Task: estimate the PBEsol result for polar orthorhombic (Pca21) Hf0.5Zr0.5O2 with Sm on 6.25% of the cation sites and compensating vacancies on 1.56% of the O sites (stress-free, Hf15Zr15Sm2O63 SQS supercell, one configuration) (remark: not checked against measurements).
Answer: arithmetic mean of the Voigt and Reuss bulk moduli 204 GPa and isotropic aggregate shear modulus, (G_V + G_R)/2 98 GPa

Task: estimate the ωB97M-V//r²SCAN+rVV10 result for the reaction O-H* + MoOF4 → O-MoOF3* + HF on hydroxylated m-ZrO2(-111) surface (4.5 bridging OH/nm²) (lateral cell area: 1.33 nm²) (remark: r2SCAN+rVV10 missed its lab check on barriers; a lower path may exist; includes a rearrangement of the surface).
Answer: activation energy E_a referenced to the adsorbed state 0.93 eV

Q: What does scalar-relativistic PBE0 give for an isolated pair of neutral Cl and Re atoms (lowest electronic state found, classical scattering by the repulsive part of the potential, by centre-of-mass energy) (remark: not checked against measurements)?
A: The σ_MT(E = 100 eV) is 4.10 Å², the σ_MT(E = 300 eV) is 2.57 Å², the σ_MT(E = 1000 eV) is 1.38 Å² and the σ_MT(E = 3000 eV) is 0.712 Å².

Q: What does PBEsol (partly with r²SCAN force constants) + T-matrix and Boltzmann transport give for Zn substituting for Cd in cadmium telluride (with 1 × 10²⁰ cm⁻³ of charge-neutral defects) (remark: the same calculation in r2SCAN missed its lab check; a lower structure may have been missed; this charge state may not be the stable one)?
A: The loss of lattice thermal conductivity (LTC) at 300 K is 8.9 % and the increase in thermal resistivity at 300 K is 16 m K/kW.

Task: estimate the RPBE//rev-vdW-DF2 result for H elimination from adsorbed cyclo[CCHCHCHCH] to adsorbed cyclo[CCCHCHCH] plus adsorbed H on the Si-terminated CoSi2(111) surface (remark: not checked against measurements).
Answer: reaction energy with each species adsorbed separately 0.18 eV

Q: What does rev-vdW-DF2//r²SCAN+rVV10 give for the etch step (*Ge)2(*SiCl)GeCl + HCl(g) → (*Ge)(*SiCl)GeCl2 + *GeH (HCl breaking the Ge-Ge back bond) on (100)-oriented Si0.5Ge0.5 with a 2×1 surface whose dimer atoms each carry one Cl (reactant geometry at Ge: r(Ge–Cl) = 2.16, r(Ge–Ge) = 2.44 and 2.45, r(Ge–Si) = 2.47 Å, scissile bond 2.45 Å, A_cell = 1.22 nm²) (remark: r2SCAN+rVV10 missed its lab check on barriers; a lower path may exist; one random arrangement of the alloy)?
A: The forward barrier from the adsorbed state is 1.54 eV, the transition-state energy minus the sum of the isolated reactant energies is 1.39 eV, the E_a,rev is 1.12 eV and the overall E_a (max. rise from any state to a later state) is 1.54 eV.

Task: estimate the optB88-vdW//rev-vdW-DF2 result for the bond scission of adsorbed SiHOH that gives SiOH* and H* on molybdenum (111) (remark: not checked against measurements).
Answer: reaction energy with each species adsorbed separately -0.24 eV

Task: estimate the scalar-relativistic PBE0 result for the Ar–I pair (neutral atoms, isolated) (lowest state found, impact parameter b = 0, vs. E_cm) (remark: not checked against measurements).
Answer: distance of closest approach at 1000 eV 0.600 angstrom and distance of closest approach at 3000 eV 0.4047 angstrom

Task: estimate the r2SCAN result for w-AlN:Y with Y at 8.33% of cation sites ((0001)-oriented film at -3% biaxial strain, single Al44Y4N48 special quasirandom structure) (remark: the same calculation in r2SCAN+rVV10 missed its lab check).
Answer: kt2 (electromechanical coupling) 3.4 %

Task: estimate the PBEsol result for Ba-alloyed SrTiO3 perovskite with 3 Ba on the Sr sublattice per 4 formula units (lowest arrangement found, (001) film at +3% biaxial strain, space group Pmm2, pseudocubic axes a ≤ b, single domain at 0 K and fixed strain) (remark: the same calculation in r2SCAN+rVV10 missed its lab check; for one orientation of the dopants; the cell is polar, so this may be a frozen ferroelectric's response; omits the quantum motion that keeps real SrTiO3 non-polar).
Answer: avg. static dielectric constant κ 46.1, static k value in the film thickness direction 72.7, zero-frequency relative permittivity along a 32.7, total (electronic + ionic) dielectric constant along b 32.7 and zero-frequency relative permittivity for E ∥ c 72.7

Task: estimate the r²SCAN-D4//ωB97X-D3(BJ) result for gaseous GeMe3(SiH3) (name: trimethyl(silyl)germane) (remark: not checked against measurements).
Answer: IE_v 9.15 eV and adiabatic ionization energy (AIE) 8.31 eV

Q: What does transition-state theory on r²SCAN+rVV10 give for the reaction O-H* + HfCp(NMe2)3 → O-Hf(C5H5)(NMe2)2* + HNMe2 (with further changes of bonds; HfCp(NMe2)3 = (cyclopentadienyl)tris(dimethylamido)hafnium) on TiN(111), with a full layer of O in the places of the next N, and H on one O in three (0.93 nm² cell, gas at 10 Pa) (remark: this method missed its lab check on sticking probabilities; an upper limit; crowded by its periodic images; no saddle was found; other bonds change too)?
A: The log10 of the site-normalized net reaction rate in s⁻¹ at 150 °C, with competing channels neglected is 4.1, the log10 of the site-normalized net reaction rate in s⁻¹ at 250 °C, with competing channels neglected is 4.1, the log10 of the site-normalized net reaction rate in s⁻¹ at 350 °C, with competing channels neglected is 4.0 and the log10 of the site-normalized net reaction rate in s⁻¹ at 450 °C, with competing channels neglected is 4.0.